rutile GeO2, Mn-for-Ge substitution, charge -1, spin 2, about D2h symmetry, nucleus: Ge with 6 O at 1.85 to 1.93 Å, 2.86 Å from the atom with the most spin, mean of 2 alike | DD-PBE0 on HSE06 geometries | CQ(⁷³Ge) -22.8 MHz | net spin within the atom's Voronoi cell 0.005 electrons